First-principles data

bare Cu(111), C atom (bonded to H and 2 C, and to Cu of the surface; one of 4 alike) of intact adsorbed CpH, coverage 1.14 per nm² by RPBE ΔSCF on r²SCAN+rVV10 geometries (remark: not checked against measurements) => core-level C 1s binding-energy shift (relative to C bonded to H and 2 C in gaseous CpH, a mean over 4 such atoms, after adding the adsorbate-free surface's work function) -1.46 eV
reaction Al(CH3)3* → Al(CH3)2* + CH3* on Ru(10-15) precovered with 2.4 Me-amd per nm², 1.69 nm² cell, Me-amd: N,N'-dimethylacetamidinate by rev-vdW-DF2 (remark: this method missed its lab check on clean surfaces' barriers; an adsorbed state may be short-lived; it may split as it lands; the barrier may be far too high, as the path may not begin at the reactant's lowest pose) => reaction barrier measured from the adsorbed reactant 0.53 eV
α-cristobalite SiO2(101) surface with 4.9 single silanol groups per nm², band of the O-H stretch of hydrogen-bonded OH bonded to Si (the higher in wavenumber of 2 such; one mode per cell) at the reacting site after the step Hf-O-H* + GaMe3 → Hf-O-GaMe2* + CH4 (earlier: HfCl4 binds at O-H and loses Cl as HCl, then H2O replaces the grafted group's Cl with OH, releasing HCl (three times)), lateral cell size 1.6 nm² by GGA-PBEsol (remark: such values missed their lab check in r2SCAN+rVV10; the product may have lower forms) => ν̃_harm 3156 cm⁻¹
elementary step RhCl(CO)2* → RhCl(CO)* + CO* on RhAl(110) (Al/Rh termination) precovered with 11.9 H per nm², simulation cell of 1.01 nm² in the surface plane by RPBE//rev-vdW-DF2 (remark: the saddle has no imaginary mode on a rigid slab) => reaction barrier measured from the adsorbed reactant 0.87 eV, saddle-point energy with respect to the gaseous reactant -0.79 eV, ΔE_TS relative to the clean surface (gas-phase reference for both) 0.89 eV